DFT results

monoclinic ZrSeTe [#12], two-dimensional crystal, 2 layers
functional: rev-vdW-DF2
DOS within ~0.2 eV of E$_{F}$: 0.164 states/eV per atom

YHf4Ru5 [P4/mmm]
functional: LDA
DOS within ~0.2 eV of E$_{F}$: 0.243 states/eV per atom

trigonal RhRu [#164], (10-11) facet, 9.0 Å film
functional: HISS
DOS within ~0.2 eV of E$_{F}$: 0.768 states/eV per atom

V4C3 [R-3m], (10-11) surface, 10.0 Å film
functional: HSE06
DOS within ~0.2 eV of E$_{F}$: 0.351 states/eV per atom

NbMo3 [Fm-3m], (110) surface, 4.5 Å film
functional: r²SCAN
DOS within ~0.2 eV of E$_{F}$: 0.998 states/eV per atom

AgSn2Sb [R-3m], (11-20) surface, 6.3 Å film
functional: LDA
remark: doubtful
DOS within ~0.2 eV of E$_{F}$: 0.527 states/eV per atom

NiSe [P63/m], (0001) surface, 5.6 Å film
functional: r2SCAN+rVV10
DOS within ~0.2 eV of E$_{F}$: 1.073 states/eV per atom

orthorhombic AlTi$_{2}$ [#62], (010) facet, 9.0 Å film
functional: MS-B86bl
DOS within ~0.2 eV of E$_{F}$: 1.147 states/eV per atom

hexagonal rhenium trioxide [#191]
functional: HSE12s+SOC
DOS within ~0.2 eV of E$_{F}$: 0.158 states/eV per atom
avg. Fermi velocity v$_{F}$: 8.487 10⁵ m/s

Ti4Ni2P3 [Amm2], (010) surface, 5.4 Å film
functional: r2SCAN+rVV10
DOS within ~0.2 eV of E$_{F}$: 1.173 states/eV per atom

monoclinic W$_{5}$Ta [#12], (100) facet, 19.0 Å film
functional: r²SCAN
DOS within ~0.2 eV of E$_{F}$: 0.521 states/eV per atom

tetragonal AgPt$_{4}$ [#87], (101) facet, 9.9 Å film
functional: r2SCAN+rVV10
DOS within ~0.2 eV of E$_{F}$: 1.348 states/eV per atom

hexagonal AlNi$_{5}$ [#189], (10-10) facet, 11.2 Å film
functional: PBEsol
DOS within ~0.2 eV of E$_{F}$: 1.491 states/eV per atom
DOS spin polarization near E$_{F}$: -52.53 %
largest on-site spin moment: 0.353 μB

monoclinic Zr$_{2}$Hf$_{5}$N$_{2}$ [#12], (010) facet, 4.4 Å film
functional: r2SCAN+SOC
DOS within ~0.2 eV of E$_{F}$: 0.526 states/eV per atom

orthorhombic Au$_{2}$PdTi [#59]
functional: WC
DOS within ~0.2 eV of E$_{F}$: 0.624 states/eV per atom

tetragonal RuMnCaSi$_{2}$ [#119], (100) facet, 4.0 Å film
functional: BEEF-vdW
DOS within ~0.2 eV of E$_{F}$: 0.595 states/eV per atom
DOS spin polarization near E$_{F}$: 16.14 %
largest on-site spin moment: 3.610 μB

rhombohedral Ni$_{2}$IrSc$_{4}$ [#166], (0001) facet, 21.5 Å film
functional: r²SCAN
DOS within ~0.2 eV of E$_{F}$: 0.464 states/eV per atom

orthorhombic NiNbB$_{2}$ [#62], (001) facet, 12.2 Å film
functional: PBEsol
DOS within ~0.2 eV of E$_{F}$: 0.531 states/eV per atom

hexagonal IrB$_{3}$ [#187]
functional: PBEsol
DOS within ~0.2 eV of E$_{F}$: 0.393 states/eV per atom
avg. Fermi velocity v$_{F}$: 5.906 10⁵ m/s

tetragonal Ru$_{2}$CaC$_{2}$ [#139], (100) facet, 7.5 Å film
functional: TM
DOS within ~0.2 eV of E$_{F}$: 0.333 states/eV per atom

orthorhombic ordered Zr$_{0.4}$Ti$_{0.6}$C [#71]
functional: PBEsol
DOS within ~0.2 eV of E$_{F}$: 0.151 states/eV per atom

tetragonal In$_{3}$HfSc$_{2}$ [#123], (101) facet, 12.2 Å film
functional: HSE12s
DOS within ~0.2 eV of E$_{F}$: 0.643 states/eV per atom

rhombohedral AlZn$_{2}$AgLa$_{4}$ [#166], (10-10) facet, 6.1 Å film
functional: HSE06
DOS within ~0.2 eV of E$_{F}$: 0.686 states/eV per atom

rhombohedral Ag$_{2}$Pt$_{3}$ [#166], (10-11) facet, 9.6 Å film
functional: optB86b-vdW
DOS within ~0.2 eV of E$_{F}$: 1.003 states/eV per atom

Mg3ScNi4 [P4/mmm], (110) surface, 10.9 Å film
functional: GAM
DOS within ~0.2 eV of E$_{F}$: 0.552 states/eV per atom

tetragonal RhWV$_{2}$ [#123], (110) facet, 6.4 Å film
functional: LDA
DOS within ~0.2 eV of E$_{F}$: 1.318 states/eV per atom

tetragonal CuMo [#123], (110) facet, 7.2 Å film
functional: optB86b-vdW
DOS within ~0.2 eV of E$_{F}$: 0.864 states/eV per atom

rhombohedral AlCuAg$_{2}$Sc$_{4}$ [#166]
functional: r²SCAN
DOS within ~0.2 eV of E$_{F}$: 0.718 states/eV per atom

RuPt [R-3m], (10-11) surface, 7.0 Å film
functional: PBEsol
DOS within ~0.2 eV of E$_{F}$: 1.205 states/eV per atom

Zn$_{5}$Sc$_{4}$Sr, (110) thin film, about 7 Å thick (on the ordered crystal's own axes), with Ca for the outermost Sr
functional: PBEsol
DOS within ~0.2 eV of E$_{F}$: 0.974 states/eV per atom

Ta2Ru3Al [P4/mmm], (101) surface, 8.8 Å film
functional: r²SCAN
DOS within ~0.2 eV of E$_{F}$: 0.588 states/eV per atom

RuFeSi [Cmcm]
functional: r²SCAN
DOS within ~0.2 eV of E$_{F}$: 0.615 states/eV per atom
DOS spin polarization near E$_{F}$: -50.97 %
largest on-site spin moment: 2.530 μB